Calculated properties

[transition-state theory on r2SCAN+rVV10] Al3O3N glass, reaction Al-O + NH3 → Al-NH2 + H-O of one molecule with one Al-O bond, one representative scissile bond of 1.77 Å making angles of 112° and 114° at O, first shells: 3 O and 1 N around the attacked Al, 3 Al around the leaving O (remark: not checked against measurements; a learned potential made the glass; other bonds change too; may be several orders of magnitude too high; the search is unsure in glasses with a metal; includes the molecule's move from another atom, where it may react more easily; the attacked bond doesn't fully break; a higher saddle may lie on the way; no tunnelling or back reaction): log10 of the first-order rate constant in s⁻¹ at 25 °C for a molecule adjacent to the bond = -28.0
[BEEF-vdW + harmonic transition-state theory on rescaled rev-vdW-DF2 geometries and vibrations] inward migration of fluorine at the Al/Co-terminated (110) surface of CoAl, the most weakly bound atom of an adsorbed layer of 10.3 F atoms/nm² (7 per cell), with the others left on the surface, from its most stable site on the surface to that 2.15 to 4.3 Å deep (remark: not checked against measurements; magnetic, but relaxed without spin; metastable, as a structure with another adatom moved lies lower; the saddle leads to a state with another adatom moved): log10 k (k in s⁻¹) at 200 °C = -30.8, log10 k (k in s⁻¹) at 300 °C = -23.2, log10 k (k in s⁻¹) at 400 °C = -17.9
[transition-state theory on r2SCAN+rVV10] As2Se3 glass, reaction As-As + HF → As-F + H-As of one molecule with one As-As bond, bond length 2.51 Å at one typical site, As under attack bonded to 2 Se and 1 As, leaving As to 2 Se and 1 As, inclined 94° and 101° to the bond (remark: not checked against measurements; a learned potential made the glass; may be several orders of magnitude too high; the highest of 3 saddles; a higher saddle may lie on the way; no tunnelling or back reaction): log10 of the first-order rate constant in s⁻¹ at 25 °C for a molecule adjacent to the bond = -16.7, lg r at 25 °C (reaction frequency r per bond in s⁻¹, gas uptake equilibrated at 1 bar) = -19.1
[RPBE + harmonic transition-state theory on rescaled rev-vdW-DF2 geometries and vibrations] inward migration of oxygen at the Al/Ru-terminated (110) surface of RuAl, initial state: most stable subsurface site down to 2.15 Å, final state: most stable site 2.15–4.3 Å deep, moving atom: the most weakly adsorbed of 8 O per cell (10.5 nm⁻²), others remain adsorbed (remark: not checked against measurements): log10 k (k in s⁻¹) at 200 °C = -5.1, log10 k (k in s⁻¹) at 300 °C = -1.9, log10 k (k in s⁻¹) at 400 °C = 0.3
[transition-state theory on r2SCAN+rVV10] amorphous SiC:H dielectric whose H atomic fraction is 42% (represented by Si40C44H60), reaction Si-C + HBr → Si-Br + H-C of one molecule with one Si-C bond, single typical site, bond length 1.92 Å, first shell of target Si: 4 C, of leaving C: 2 H and 2 Si, angles to the bond at C: 103°, 109°, 120° (remark: not checked against measurements; the glass is a bond-switching model; other bonds change too; may be several orders of magnitude too high; the highest of 2 saddles; a higher saddle may lie on the way; no tunnelling or back reaction): log10 of the first-order rate constant in s⁻¹ at 25 °C for a molecule adjacent to the bond = 8.7, lg r at 25 °C (reaction frequency r per bond in s⁻¹, gas uptake equilibrated at 1 bar) = -53.7
[BEEF-vdW + harmonic transition-state theory on rescaled rev-vdW-DF2 geometries and vibrations] outward hopping of atomic B at the Ru(10-10) facet, boron at 1.4 atoms/nm², resurfacing from the most favorable site at most 2.15 Å deep to the most favorable surface site (remark: not checked against measurements; a host atom moved far off its site): log10 k (k in s⁻¹) at 200 °C = 4.0, log10 k (k in s⁻¹) at 300 °C = 5.6, log10 k (k in s⁻¹) at 400 °C = 6.7
[BEEF-vdW + harmonic transition-state theory on rescaled rev-vdW-DF2 geometries and vibrations] penetration of atomic nitrogen into the silicon-terminated (021) surface of ZrSi2, axes c < a < b, the most weakly bound atom of an adsorbed layer of 4.9 N atoms/nm² (3 per cell), with the others left on the surface, from its most stable site up to 2.58 Å deep to that 2.58 to 5.16 Å deep (remark: not checked against measurements; a lower route may have been missed): log10 k (k in s⁻¹) at 200 °C = -12.0, log10 k (k in s⁻¹) at 300 °C = -7.6, log10 k (k in s⁻¹) at 400 °C = -4.5
[transition-state theory on r2SCAN+rVV10] InGaZnO4 glass, reaction Zn-O + H2 → Zn-H + H-O of one molecule with one Zn-O bond, one scissile bond (1.97 Å, chosen for a low TS), attacked Zn center bound to 4 O, leaving-group O to 2 Zn and 2 In at 84°, 113° and 166° to the scissile bond (remark: not checked against measurements; a learned potential made the glass; may be several orders of magnitude too high; the search is unsure in glasses with a metal; reducing the cations instead may be far more favourable; no tunnelling or back reaction): log10 of the first-order rate constant in s⁻¹ at 25 °C for a molecule adjacent to the bond = 1.1, lg r at 25 °C (reaction frequency r per bond in s⁻¹, gas uptake equilibrated at 1 bar) = -8.3
[BEEF-vdW + harmonic transition-state theory on rescaled rev-vdW-DF2 geometries and vibrations] inward diffusion of O at the Pd(111) surface, the most weakly bound atom of an adsorbed layer of 10.1 O atoms/nm² (6 per cell), with the others left on the surface, from its most stable site on the surface to that up to 2.15 Å deep (remark: not checked against measurements; the highest saddle may be that of a move along the surface; rough, as the saddle is mainly a motion of other atoms; the saddle leads to a state with another adatom moved): log10 k (k in s⁻¹) at 200 °C = 7.4, log10 k (k in s⁻¹) at 300 °C = 8.4, log10 k (k in s⁻¹) at 400 °C = 9.1
[r2SCAN+rVV10 + harmonic transition-state theory on rescaled rev-vdW-DF2 geometries and vibrations] inward diffusion of H at the Al-terminated NiAl(100) surface, the most weakly bound atom of an adsorbed layer of 10.6 H atoms/nm² (7 per cell), with the others left on the surface, from its most stable site up to 2.15 Å deep to that 2.15 to 4.3 Å deep, no tunneling (remark: not checked against measurements): log10 k (k in s⁻¹) at 200 °C = 4.0, log10 k (k in s⁻¹) at 300 °C = 5.6, log10 k (k in s⁻¹) at 400 °C = 6.8
[r2SCAN+rVV10 + harmonic transition-state theory on rescaled rev-vdW-DF2 geometries and vibrations] outward hopping of atomic O at the Pt(111) facet, least strongly bound atom of the O adlayer (4.2 nm⁻², 2 per cell), from its lowest-energy site within 2.15 Å below the surface to its lowest-energy adsorption site, other adatoms remaining on the surface (remark: not checked against measurements): log10 k (k in s⁻¹) at 200 °C = 10.7, log10 k (k in s⁻¹) at 300 °C = 11.1, log10 k (k in s⁻¹) at 400 °C = 11.4
[RPBE + harmonic transition-state theory on rescaled rev-vdW-DF2 geometries and vibrations] inward migration of hydrogen at the Co/Si-terminated (110) surface of CoSi2, inward hop of the weakest-bound H (9.9 nm⁻², 8/cell) from the most stable site at depth ≤2.15 Å to the most stable site at depth 2.15–4.3 Å, other adatoms remaining on the surface, no tunneling (remark: not checked against measurements): log10 k (k in s⁻¹) at 200 °C = 10.6, log10 k (k in s⁻¹) at 300 °C = 11.0, log10 k (k in s⁻¹) at 400 °C = 11.3